Crystal, Symmetry, System, Functional, Remark, Overall reaction energy per atom removed [eV]
bulk ScF3, Pm-3m, etch reaction ScF3(s) + 3 Hacnac(g) → Sc(acnac)3(g) + 3 HF(g) (acnac = 4-iminopent-2-en-2-olate), rev-vdW-DF2//r2SCAN+rVV10, only r2SCAN+rVV10 has a lab check's verdict, 3.18
fivefold site of GaF₃(011̄2), -, "reaction Ga* + 3 F* + 2 CF3COOH(g) → Ga vacancy + GaF(CF3COO)2(g) + 2 HF(g) at a top Ga atom (originally bonded to 5 F), simulation cell with a 2.01 nm² cross-section parallel to the surface", RPBE//r2SCAN+rVV10, r2SCAN+rVV10 missed its lab check on which materials etch, 2.21
bulk HfF4, C2/c, etch reaction HfF4(s) + 3 NH3(g) → HfF(NH2)3(g) + 3 HF(g), HSE06-D3(BJ)//r2SCAN+rVV10, only r2SCAN+rVV10 has a lab check's verdict, 5.83
La₂O₃ in its bulk form, P-3m1, etch reaction 1/2 La2O3(s) + 3 HCl(g) + CO(g) → LaCl3(CO)(g) + 1.5 H2O(g), HSE06-D3(BJ)//r2SCAN+rVV10, only r2SCAN+rVV10 has a lab check's verdict, 0.11
"fluorinated anatase TiO2(101), with 10.3 F per nm²", -, "reaction Ti* + 4 F* + 2 NH3(g) → Ti vacancy + TiF4(NH3)2(g) at a top Ti atom (originally bonded to 4 O and 2 F), 1.16 nm² cell", HSE06-D3(BJ)//r2SCAN+rVV10, not checked against measurements, 2.20
CaF₂ (111) surface, -, "reaction Ca* + 2 F* + 2 SiH4(g) → Ca vacancy + CaH2(g) + 2 SiH3F(g) at a top Ca atom (originally bonded to 7 F), simulation cell with a 1.52 nm² cross-section parallel to the surface", RPBE//r2SCAN+rVV10, r2SCAN+rVV10 missed its lab check on which materials etch, 7.26
β-PbF₂ (111) surface, -, "reaction Pb* + 2 F* + 2 HCl(g) → Pb vacancy + PbCl2(g) + 2 HF(g) at a top Pb atom (originally bonded to 7 F), simulation cell with a 1.35 nm² cross-section parallel to the surface", ωB97M-V//r2SCAN+rVV10, r2SCAN+rVV10 missed its lab check on which materials etch; may include a rearrangement of the surface; the vacancy's form may be peculiar to r2SCAN+rVV10, 2.05
m-HfO₂(1̄11) fluorinated to 18.3 F per nm², -, "reaction Hf* + 4 F* + 3 Hacac(g) → Hf vacancy + HfF(acac)3(g) + 3 HF(g) at a top Hf atom (originally bonded to 6 F; already out on the surface, 6.3 Å from its lattice site), restructured surface, 1.31 nm² supercell", r2SCAN+rVV10, "this method missed its lab check on which materials etch; the surface has many rebuilt forms, and lower ones may exist; the surface is metastable, as it has a lower form", 2.28
fluorinated In₂O₃(111) surface of the bixbyite phase at a F coverage of 3.4 nm⁻², -, "reaction In* + 3 F* + 2 PEt3(g) → In vacancy + InF3(PEt3)2(g) at a top In atom (originally bonded to 3 O and 3 F), simulation cell with a 1.78 nm² cross-section parallel to the surface", r2SCAN+rVV10, not checked against measurements, 3.50
fluorinated α-Al₂O₃(0001) with 10.2 F/nm², -, "reaction Al* + 3 F* + 3 CH3COOH(g) → Al vacancy + Al(CH3COO)3(g) + 3 HF(g) at a top Al atom (originally bonded to 3 F and 3 O), restructured surface, 1.37 nm² supercell", r2SCAN+rVV10, "this method missed its lab check on which materials etch; the surface has many rebuilt forms, and lower ones may exist", 4.36
α-AlF₃(112̄0), -, "reaction Al* + 3 F* + 3 HBr(g) → Al vacancy + AlBr3(g) + 3 HF(g) at a top Al atom (originally bonded to 5 F), simulation cell with a 1.39 nm² cross-section parallel to the surface", r2SCAN+rVV10, this method missed its lab check on which materials etch, 4.95
SrF₂ in its bulk form, Fm-3m, etch reaction SrF2(s) + 2 CH3OH(g) → Sr(OCH3)2(g) + 2 HF(g), RPBE//r2SCAN+rVV10, only r2SCAN+rVV10 has a lab check's verdict, 4.75